First-principles data

wurtzite AlN (space group P63mc), interstitial Ta by DFT-HSE06 (remark: a lower state may be missing; a further charge may be stable; this method missed its lab check) -> highest stable charge 5 e, lowest stable charge -1 e